When V_O defect in the interface region of GeO$_{2}$ on Ge(001) (0.6 Å into the amorphous GeO2 from interface 1, total charge 0, reaction: Ge-Ge + HF → Ge-F + H-Ge) is calculated with r²SCAN+rVV10 + transition-state theory with a kT/h prefactor (remark: one path at one site in one model; the bonds that change differ from those named; may include a change elsewhere in the stack; the products have a lower arrangement; not checked against measurements), the log10 of the ZPE-corrected reverse rate constant in s⁻¹ at 125 °C is -7.8 and the log10 of the ZPE-corrected reverse rate constant in s⁻¹ at 400 °C is 0.9.
When an O atom (bonded to 2 In and 2 Zn; 2.60 Å from the defect) at interstitial H (charge -1; as H on metal; nearest metals Ga at 1.6 Å, Zn at 2.4 Å, Zn at 2.4 Å, Zn at 2.8 Å and In at 3.0 Å) in low-density amorphous InGaZnO$_{4}$ (5.24 g/cm³) is calculated with HSE06 on r²SCAN geometries (remark: such values missed their lab check; a learned potential made the glass; usually not the lowest form at this charge), the C_Q (e²qQ/h) of ¹⁷O is 1.64 MHz.
We ran r²SCAN+rVV10 on a neutral Si atom on Ga's site in GaN(000-1) surface with hydrogen adatoms (75% H coverage of the top-layer atoms, lateral cell area 1.05 nm²) (remark: the polar slab has an unscreened field) and found that its Bader charge of the Si atom (in the fourth atomic layer) is 3.13 e and its Bader charge of the Si atom (in the sixth atomic layer) is 3.13 e.
We ran r²SCAN on r²SCAN+rVV10 geometries on a surface C atom (bonded to 3 H, and to O of the adsorbate; 1.2 Å below the adsorbate-free surface's top heavy atom) beside reacted atomic O (turned into CH3O (with CH3 from the slab, on Si)) on a-SiO$_{2}$ (4.1 Si-CH$_{3}$/nm²) (adsorbed at a surface density of 0.69 × 10¹⁴ per cm²) (remark: one small patch, and a learned potential made the glass; other products may be lower) and found that its Q$_{Bader}$ of C (ground state) is 0.45 e and its atoms-in-molecules (AIM) charge on C with the core vacancy present and its charge counted is -0.55 e.
We ran r²SCAN+rVV10 on an F atom (bonded to C; one of 3 alike) of intact adsorbed CF3COOH on bare Rh(111) (coverage 1.01 per nm²) and found that its length of the F–C bond is 1.34 Å and its height along the surface normal, measured from the adsorbate-free slab's topmost heavy atom is 3.1 Å.
We ran optB88-vdW//r²SCAN+rVV10 on the reaction HBpin → C6H12BO2* + H* (by C-H scission; HBpin = pinacolborane) on clean (110) surface of molybdenum (1.12 nm² surface unit cell) (remark: r2SCAN+rVV10 missed its lab check on barriers) and found that its ΔE‡ (from the adsorbed state) is 0.78 eV and its transition-state level, with the zero of energy at the separated reactants is -1.02 eV.
We ran transition-state theory with Eckart tunneling on r²SCAN-D4//ωB97X-D3(BJ) on the protonolysis reaction Ir(CH$_{2}$CHCH$_{2}$)(CO)$_{3}$(g) + HCOOH(g) → Ir(HCOO)(CO)$_{3}$(g) + CH$_{3}$CHCH$_{2}$(g) (remark: the same calculation in ωB97M-V missed its lab check on rates) and found that its log₁₀ of the rate coefficient in cm³ molecule⁻¹ s⁻¹ at 100 °C in the high-pressure limit is -24.5, its log₁₀ of the rate coefficient in cm³ molecule⁻¹ s⁻¹ at 200 °C in the high-pressure limit is -22.4, its log₁₀ of the rate coefficient in cm³ molecule⁻¹ s⁻¹ at 300 °C in the high-pressure limit is -21.0 and its log₁₀ of the rate coefficient in cm³ molecule⁻¹ s⁻¹ at 400 °C in the high-pressure limit is -20.0.
We ran r²SCAN ΔSCF on a H–H defect pair (H$_\text{i}$–H$_\text{i}$) in α-aluminum(III) oxide (charge +2, atom: O with 1 H at 0.99 Å and 3 Al at 1.90 to 2.03 Å, 1.0 Å from the defect) (remark: such values missed their lab check) and found that its binding-energy shift of the O 1s photoemission peak from its position in the defect-free material is 2.48 eV, its initial-state term of ΔE$_{B}$(O 1s) (defective minus perfect crystal) is 2.18 eV and its screening contribution to the O 1s binding-energy shift with respect to the pristine crystal is 0.30 eV.
We ran HISS + transition-state theory with a kT/h prefactor on a C dangling bond (backed by three C) near the interface of SiO2 on diamond(111) (0.8 Å into the diamond from interface 2, total charge 0, reaction: C• + H2 → C-H + H) (remark: one path at one site in one model; not checked against measurements) and found that its log10 of the ZPE-corrected reverse rate constant in s⁻¹ at 125 °C is 8.5 and its log10 of the ZPE-corrected reverse rate constant in s⁻¹ at 400 °C is 10.6.
We ran HSE06 on r²SCAN geometries on InGaZnO4 (R3m) with F on 6.25% of the O sites (3.1×10²¹ cm⁻³) (crystal with Ga and Zn in separate layers, periodic array of neutral dopants, site beside 1 Ga and 3 Zn, at the undoped r2SCAN lattice, site symmetry 3m, no spin-orbit coupling) (remark: not checked against measurements; another form is close in energy, and other methods may prefer it) and found that its v$_{doped}$/v$_{undoped}$ (band velocity at the Fermi surface, supercell folding corrected) is 1.04, its Bloch spectral weight of the unfolded band at the Fermi level E$_{F}$ is 97 %, its site-projected band weight on F (Fermi surface) is 1.3 % and its replaced-atom character of the undoped band at the Fermi surface is 2.5 %.
We ran GGA-PBEsol on wurtzite GaN alloyed with Y at 33.3% of the cation sites ((0001) layer biaxially strained by 0%, one Ga$_{32}$Y$_{16}$N$_{48}$ quasirandom cell, no configurational averaging) (remark: the same calculation in r2SCAN+rVV10 missed its lab check) and found that its high-frequency relative permittivity ε$_{∞}$ perpendicular to c is 6.57 and its high-frequency relative permittivity ε$_{∞}$ along c is 6.65.
When gaseous BMe(NH3)⁺ (doublet, cation of: ammine(methyl)boron) is calculated with ωB97X-D3(BJ), the zero-point energy correction is 2.119 eV.